Computed values

ordered Sn0.5Ge0.5 (space group P6_3mc) by WC (remark: doubtful: it includes the strain energy of another functional's geometry) -> structural energy difference relative to the P2/c form -54.69 meV atom⁻¹
HfWTi2Si4 (space group Pm), -3% biaxial strain in the (001) plane by GGA-PBEsol -> computed band gap E_g 0.00 eV
costibite (cobalt sulfoantimonide) by LDA (VWN) -> density of states within about 0.2 eV of the Fermi energy 0.190 states/eV per atom
ordered Sn0.5Ge0.5C7 (space group P-4m2), -1% isotropic strain within the (001) plane by GGA-PBE -> lattice parameter a 5.521 Å, cell parameter along the c axis 3.967 Å, density ρ 4.936 g/cm3, mean nearest-neighbour distance 1.665 Å, minimum distance from Sn to its nearest neighbors 1.940 Å, longest Sn bond length in the first coordination shell 1.940 Å
zincblende gallium monoarsenide (space group F-43m), under biaxial strain of +3% in the (001) plane, other dimensions fixed by bond-order (force field) -> strain energy per atom 20.70 meV atom⁻¹, mean in-plane stress σ_∥ (positive = tensile) 4.590 GPa
MoRuSi (space group F-43m) by PET-OMat-S (machine-learned potential) (remark: without LO-TO splitting) -> highest-frequency Γ mode without LO–TO splitting 306 cm⁻¹
ordered In0.5Al0.5GaS3 (space group Cm), uniaxial [010] strain of +1.5%, laterally clamped by GGA-PBEsol -> strain energy per atom 1.813 meV atom⁻¹, tension-positive uniaxial stress 2.088 GPa
In3AlSb2As2 (space group R3m) by GGA-PBE -> ΔE_f -0.17 eV atom⁻¹
Pb3SSe2 (space group Immm), -1.2% isotropic strain within the (001) plane by GGA-PBE -> lattice parameter a 4.292 Å, b-axis length 6.082 Å, cell parameter along the c axis 13.16 Å, density ρ 7.846 g/cm3, mean nearest-neighbour distance 3.026 Å, minimum distance from S to its nearest neighbors 3.009 Å
AlGaAg (space group R-3m) by GGA-PBEsol -> density of states within about 0.2 eV of the Fermi energy 0.315 states/eV per atom
ordered W0.5Mo0.5Se2, 2D form by r2SCAN meta-GGA -> E_vac − E_VBM 5.45 eV
HfCoPdSi2 (space group I-4m2) by TPSS (remark: doubtful: it includes the strain energy of another functional's geometry) -> ΔE_f -0.69 eV atom⁻¹
ordered Ti2Mg0.5Zn0.5S4 (space group F-43m) by GGA-PBEsol -> density ρ 3.468 g/cm3, mean nearest-neighbour distance 2.351 Å, lattice parameter a 10.10 Å, mean distance d_avg of the 6 nearest atoms from the Ti site 2.451 Å
Zn5Sc (space group P6/mmm) by DFT-LDA -> density of states within about 0.2 eV of the Fermi energy 0.392 states/eV per atom
SnHgGa2 (space group Cm) by vdW-DF2 (remark: doubtful) -> ⟨v_F⟩ 11.07 10⁵ m/s
NiScSb (space group F-43m), in the unit cell of HoNiSb by GGA-PBEsol -> mean nearest-neighbour distance 2.713 Å, mean distance d_avg of the 4 nearest atoms from the Sc site 2.713 Å
ordered Al0.75In0.25 (space group Pm-3m) by MACE-MPA-0 (machine-learned potential) -> modulus of rigidity (Hill average) 14.90 GPa, isotropic Young's modulus in the Voigt–Reuss–Hill (VRH) scheme 40.92 GPa, single-crystal elastic constant C11 74.47 GPa, single-crystal elastic constant C12 43.27 GPa, single-crystal elastic constant C44 14.45 GPa, Poisson's ratio (Voigt–Reuss–Hill average) 0.373
barium selenite (space group P2_1/m) by PET-OMat-S (machine-learned potential) -> volume per atom 18.5 Å^3/atom
NiCu3As2 (space group P-4m2) by DFT-LDA -> density of states within about 0.2 eV of the Fermi energy 0.388 states/eV per atom
In2GeSiO7 (space group Cm) by MACE-MPA-0 (machine-learned potential) -> volume per atom 12.9 Å^3/atom
Ti4MgO8 (space group R-3m), -1.6% isotropic strain within the (0001) plane by GGA-PBEsol -> volume per atom 10.9 Å^3/atom
tellurium (space group P3_221) by PET-MAD-S 1.6+D3(BJ) (machine-learned potential) -> volume per atom 36.4 Å^3/atom
lutetium orthoaluminate (space group R32) by MACE-MPA-0+D3(BJ) (machine-learned potential) -> ΔE_f -3.46 eV atom⁻¹
zirconium(IV) carbide (space group Fm-3m), in the unit cell of TaC by GGA-PBE -> density of states within about 0.2 eV of the Fermi energy 0.135 states/eV per atom
YLiPCl (space group R3m) by PBE+D3(BJ) -> average electron effective mass 0.78 m₀
LaYB6C6 (space group R3m) by revPBE -> density of states within about 0.4 eV of the Fermi energy 0.190 states/eV per atom
ZrCo6Ge6 (space group P6/mmm) by r2SCAN meta-GGA -> density of states within about 0.4 eV of the Fermi energy 0.620 states/eV per atom
ordered Cd0.5Hg0.5Se (space group P3m1) by HSE06 hybrid DFT -> computed band gap E_g 0.63 eV
SnSi3O8 (space group C2/m), +2% biaxial strain in the (010) plane by HSE06@PBE -> computed band gap E_g 5.14 eV
ordered Ga0.5Al0.5N (space group Cm), -1.2% isotropic strain within the (001) plane by GGA-PBE -> computed band gap E_g 2.81 eV
TiMnKO4 (space group Pmc2_1) by r2SCAN meta-GGA -> net magnetic moment μ 0.57 μ_B/atom
Ni2BaAs2 (space group C2/m) by GGA-PBEsol -> density of states within about 0.2 eV of the Fermi energy 0.696 states/eV per atom